Simulation summary

Zr2Si (I4/mcm) / DFT (r2SCAN) / lattice constant a: 6.629 Å / lattice constant c: 5.298 Å [lab value: a = 6.612, c = 5.294 Å (CuAl2 type (C16), X-ray diffraction)]
polar orthorhombic (Pca21) Hf0.5Zr0.5O2, (101) film at -3% biaxial strain, one quasi-random Hf16Zr16O64 cell / DFT (PBEsol) (remark: not checked against measurements) / lattice constant a: 5.244 Å / lattice constant b: 4.883 Å / lattice constant c: 5.048 Å
polar orthorhombic (Pca21) Hf0.5Zr0.5O2 with Al on 12.5% of the cation sites and Ta on 12.5% of the cation sites, stress-free, one quasi-random Hf12Zr12Al4Ta4O64 cell / r2SCAN+rVV10 (remark: not checked against measurements) / lattice constant a: 5.286 Å / lattice constant b: 4.956 Å / lattice constant c: 5.024 Å
anatase-type TiO2 containing 2 oxygen vacancies and 4 Ti-site Al for every 12 formula units, energetically most favorable arrangement found, stress-free (C2/c), referred to the ideal anatase cell with a ≤ b / DFT (LDA) (remark: not checked against measurements) / lattice constant a: 3.471 Å / lattice constant b: 3.804 Å / lattice constant c: 9.846 Å / volume per formula unit: 32.28 Å³ / largest deviation of a cell angle from 90°: 6.7 degrees